DFT results

We ran harmonic transition-state theory on RPBE//rev-vdW-DF2 on the reaction Rh(acac)2* → Rh(acac)* + acac* on Si-terminated MnP-type RhSi(011) (axes b < a < c) (acac: acetylacetonate) and found that its log10 of the forward rate constant in s⁻¹ at 200 °C is 8.9, its log10 of the forward rate constant in s⁻¹ at 300 °C is 9.5, its log10 of the forward rate constant in s⁻¹ at 400 °C is 10.0 and its log10 of the reverse rate constant in s⁻¹ at 300 °C, per site at unit coverages is 10.5.
When the reaction Si2H6* → 2 SiH3* on Si-terminated PtSi(011) (axes b < a < c) is calculated with r²SCAN+rVV10//rev-vdW-DF2 (remark: the same calculation in rev-vdW-DF2 missed its lab check), the activation barrier relative to the adsorbed reactant is 0.48 eV and the transition-state level on the energy profile, with the gas-phase reactant as zero is 0.11 eV.
When wurtzite GaN with Mg on 8.33% of the cation sites and Ti on 8.33% of the cation sites ((0001) film at 0% biaxial strain, one quasi-random Ga40Mg4Ti4N48 cell, single domain) is calculated with LDA (remark: the same calculation in r2SCAN+rVV10 missed its lab check), the piezoelectric charge constant d33,f of a clamped film, perpendicular to the film plane is 3.06 pm/V.
When N2 as a molecular interstitial in an amorphous InGaZnO4 model obtained by cooling at 3 K ps⁻¹ (at a site beside a void where it rests at charge 0 as an N2 molecule, with N bonded to Zn at 2.18 Å, and N bonded to In at 2.42 Å, Fermi level at the conduction band minimum, against N2 gas) is calculated with DD-PBE0 (remark: a learned potential made the glass; not checked against measurements; without dispersion; one site in one model), the defect formation energy, q = 0 is 1.51 eV.